formula & system & theory & remark & result \\
\hline
polar orthorhombic (Pca21) HfO2 with Si on 6.25% of the cation sites, with the dopants filling adjacent cation planes in turn, normal to the polar phase's c axis & stress-free, Hf30Si2O64 cell, single domain, axis 1 the long one and 3 along the polarization as counted from fluorite & GGA-PBEsol & not checked against measurements & piezoelectric constant d33,f of a clamped film (along c) -3.46 pm/V \\
gas-phase dissociative electron attachment e⁻ + SiMe2(OSiMe3)2 → (CH3)3SiOSi(CH3)OSi(CH3)3⁻ + CH3 & parent molecule: octamethyltrisiloxane & B2GP-PLYP-D3(BJ)//ωB97X-D3(BJ) & not checked against measurements & thermochemical threshold energy at 0 K 2.81 eV \\
(411) twin boundary in rutile TiO2 & - & GGA-PBEsol & not checked against measurements; may depend on the cell's size; a lower structure may exist; the cut leaves faces that lie above the crystal's plain ones; the boundary is a wide layer & work of separation 1.35 J/m² \\
Ge dangling bond backed by two Si and one Ge near the interface of SiO$_{2}$ on relaxed Si$_{0.75}$Ge$_{0.25}$(001) & 0.9 Å into the Si0.75Ge0.25 from interface 1, total charge +1, reaction: Ge-H + H on an anion → bare Ge + H2 & r²SCAN & one path at one site in one model; the same calculation in HSE06 missed its lab check & reverse barrier 0.46 eV \\